DFT results

[GGA-PBEsol] single aluminum adatom at the B-type step edge, with its triangular microfacet, on silver (111) (remark: the same calculation in r2SCAN+rVV10 missed its lab check on barriers; the adatom is metastable, as it's lower once it enters or rearranges the surface): terrace migration energy for hopping, upper terrace = 0.051 eV, activation energy for adatom hopping along the foot of the step = 0.294 eV, step-down diffusion barrier via the hopping mechanism, relative to the upper-edge site = 0.460 eV, ES barrier for descent by hopping, E_saddle(step) − E_saddle(terrace) = 0.391 eV, downhill exchange barrier at the step, from the upper edge = 0.008 eV, step-edge (Ehrlich–Schwoebel) barrier for interlayer exchange, descent saddle minus terrace saddle = -0.061 eV
[r²SCAN+rVV10] Bi monomer at an A step (square microfacet) on Zn(0001) (remark: this method missed its lab check on barriers): terrace migration energy for hopping, upper terrace = 0.099 eV, activation energy for adatom hopping along the foot of the step = 0.489 eV, step-down diffusion barrier via the hopping mechanism, relative to the upper-edge site = 0.054 eV, ES barrier for descent by hopping, E_saddle(step) − E_saddle(terrace) = -0.045 eV, downhill exchange barrier at the step, from the upper edge = 0.054 eV, step-edge (Ehrlich–Schwoebel) barrier for interlayer exchange, descent saddle minus terrace saddle = -0.045 eV
[GGA-PBEsol] single Al adatom at a B-type step on Al(111) with 50% Ge in the edge row, at every other site (remark: the same calculation in r2SCAN+rVV10 missed its lab check on barriers; the adatom is metastable, as it's lower once it enters or rearranges the surface; the added element's arrangement is assumed): terrace migration energy for hopping, upper terrace = 0.036 eV, activation energy for adatom hopping along the foot of the step = 0.295 eV, step-down diffusion barrier via the hopping mechanism, relative to the upper-edge site = 0.113 eV, ES barrier for descent by hopping, E_saddle(step) − E_saddle(terrace) = 0.199 eV, downhill exchange barrier at the step, from the upper edge = 0.005 eV, step-edge (Ehrlich–Schwoebel) barrier for interlayer exchange, descent saddle minus terrace saddle = 0.091 eV
[r²SCAN+rVV10] Hf adatom at a close-packed Ir(100) step (remark: this method missed its lab check on barriers): terrace migration energy for hopping, upper terrace = 1.234 eV, activation energy for adatom hopping along the foot of the step = 0.752 eV, step-down diffusion barrier via the hopping mechanism, relative to the upper-edge site = 2.021 eV, ES barrier for descent by hopping, E_saddle(step) − E_saddle(terrace) = 0.999 eV, downhill exchange barrier at the step, from the upper edge = 1.541 eV, step-edge (Ehrlich–Schwoebel) barrier for interlayer exchange, descent saddle minus terrace saddle = 0.518 eV
[RPBE] Fe monomer at an A step (square microfacet) on Hf(0001) (remark: the same calculation in r2SCAN+rVV10 missed its lab check on barriers; the program warned about an electronic state; functionals disagree on its spin; the slab's magnetism may be an artefact): terrace migration energy for hopping, upper terrace = 0.167 eV, activation energy for adatom hopping along the foot of the step = 0.727 eV, step-down diffusion barrier via the hopping mechanism, relative to the upper-edge site = 0.449 eV, ES barrier for descent by hopping, E_saddle(step) − E_saddle(terrace) = 0.167 eV, downhill exchange barrier at the step, from the upper edge = 0.449 eV, step-edge (Ehrlich–Schwoebel) barrier for interlayer exchange, descent saddle minus terrace saddle = 0.167 eV
[RPBE] single nickel adatom at the B-type step edge, with its triangular microfacet, on osmium (0001) (remark: the same calculation in r2SCAN+rVV10 missed its lab check on barriers): terrace migration energy for hopping, upper terrace = 0.317 eV, activation energy for adatom hopping along the foot of the step = 0.485 eV, step-down diffusion barrier via the hopping mechanism, relative to the upper-edge site = 0.393 eV, ES barrier for descent by hopping, E_saddle(step) − E_saddle(terrace) = 0.097 eV
[RPBE] Bi adatom at a close-packed V(110) step (remark: the same calculation in r2SCAN+rVV10 missed its lab check on barriers; the adatom is metastable, as it's lower once it enters or rearranges the surface): terrace migration energy for hopping, upper terrace = 0.112 eV, activation energy for adatom hopping along the foot of the step = 0.295 eV, step-down diffusion barrier via the hopping mechanism, relative to the upper-edge site = 0.907 eV, ES barrier for descent by hopping, E_saddle(step) − E_saddle(terrace) = 0.853 eV
[GGA-PBEsol] Pt adatom at a close-packed step edge on Pt(100) (remark: the same calculation in r2SCAN+rVV10 missed its lab check on barriers): terrace migration energy for hopping, upper terrace = 1.140 eV, activation energy for adatom hopping along the foot of the step = 0.759 eV, step-down diffusion barrier via the hopping mechanism, relative to the upper-edge site = 1.284 eV, ES barrier for descent by hopping, E_saddle(step) − E_saddle(terrace) = 0.072 eV, downhill exchange barrier at the step, from the upper edge = 1.028 eV, step-edge (Ehrlich–Schwoebel) barrier for interlayer exchange, descent saddle minus terrace saddle = -0.183 eV
[GGA-PBEsol] Zn adatom at a close-packed Ta(110) step (remark: the same calculation in r2SCAN+rVV10 missed its lab check on barriers): terrace migration energy for hopping, upper terrace = 0.200 eV, activation energy for adatom hopping along the foot of the step = 0.258 eV, step-down diffusion barrier via the hopping mechanism, relative to the upper-edge site = 0.396 eV, ES barrier for descent by hopping, E_saddle(step) − E_saddle(terrace) = 0.295 eV, downhill exchange barrier at the step, from the upper edge = 0.888 eV, step-edge (Ehrlich–Schwoebel) barrier for interlayer exchange, descent saddle minus terrace saddle = 0.787 eV
[GGA-PBEsol] Zn monomer at an A step (square microfacet) on Cu(111) (remark: the same calculation in r2SCAN+rVV10 missed its lab check on barriers): terrace migration energy for hopping, upper terrace = 0.055 eV, activation energy for adatom hopping along the foot of the step = 0.278 eV, step-down diffusion barrier via the hopping mechanism, relative to the upper-edge site = 0.293 eV, ES barrier for descent by hopping, E_saddle(step) − E_saddle(terrace) = 0.222 eV, downhill exchange barrier at the step, from the upper edge = 0.405 eV, step-edge (Ehrlich–Schwoebel) barrier for interlayer exchange, descent saddle minus terrace saddle = 0.334 eV
[r²SCAN+rVV10] a single Co adatom at a close-packed step of Mo(110) (remark: this method missed its lab check on barriers; the search for paths was incomplete; a saddle lies slightly off the traced path; functionals disagree on its spin; the slab's magnetism may be an artefact): terrace migration energy for hopping, upper terrace = 0.408 eV, activation energy for adatom hopping along the foot of the step = 0.414 eV, step-down diffusion barrier via the hopping mechanism, relative to the upper-edge site = 0.849 eV, ES barrier for descent by hopping, E_saddle(step) − E_saddle(terrace) = 0.675 eV, downhill exchange barrier at the step, from the upper edge = 0.913 eV, step-edge (Ehrlich–Schwoebel) barrier for interlayer exchange, descent saddle minus terrace saddle = 0.739 eV